First-principles data

Fe3AlSi2 in P4/mmm by r2SCAN -> net spin moment 0.00 μB/atom
NiAs-type niobium monosulfide by r2SCAN+rVV10 -> net spin moment 0.00 μB/atom
KTaWO6 in Ima2 by r2SCAN+rVV10 -> net spin moment 0.00 μB/atom
Ta3GaC2 in P63/mmc by r2SCANh -> net spin moment 0.00 μB/atom
Sc4SeS2 in R-3m by r2SCAN -> net spin moment 0.00 μB/atom
Ca2Rh in Fm-3m by r2SCAN -> net spin moment 0.00 μB/atom
Sm4Mg3Al in R-3m by r2SCAN (remark: 4f moments left out) -> net spin moment 0.00 μB/atom
NbSi31 in Cm by r2SCAN (remark: the magnetic order is undecided) -> net spin moment 0.03 μB/atom
Y3Te2 in R-3m by r2SCAN -> net spin moment 0.14 μB/atom
B2 ScIr in Pm-3m by r2SCAN+rVV10 -> net spin moment 0.00 μB/atom
ordered RhIn0.75Ga0.25 in P4/mmm by r2SCAN -> net spin moment 0.00 μB/atom
Cu16Hg7ReSi8Te24S8 in Cm by r2SCAN (remark: the magnetic order is undecided) -> net spin moment 0.00 μB/atom
Pb2Bi2Te5 in P-3m1 by HSE06+D3 -> net spin moment 0.00 μB/atom
NaInGeSe4 in P21/c by r2SCAN+rVV10 -> net spin moment 0.00 μB/atom
Hf4AlC2N in P63mc by r2SCAN -> net spin moment 0.00 μB/atom
Mn2NF in Cm by r2SCAN -> net spin moment 0.00 μB/atom
Mg2CoGa3 in Cmcm by r2SCAN (remark: the magnetic order is undecided) -> net spin moment 0.08 μB/atom
CsLiZnTe2 in I-4m2 by r2SCAN+rVV10 -> net spin moment 0.00 μB/atom
Ag24OsP7Te32 in P1 by r2SCAN+rVV10 -> net spin moment 0.05 μB/atom
Cu2HgSiTeS3 in Cm by HSE06 -> net spin moment 0.00 μB/atom
cobalt monophosphide in Pnma by r2SCAN -> net spin moment 0.14 μB/atom
Ta2Mo2O11 in R-3m by r2SCAN+D4 -> net spin moment 0.00 μB/atom
AgAl31O48 in R3 by r2SCAN (remark: the magnetic order is undecided) -> net spin moment 0.03 μB/atom
RuIn31P32 in Cmm2 by r2SCAN+rVV10 -> net spin moment 0.00 μB/atom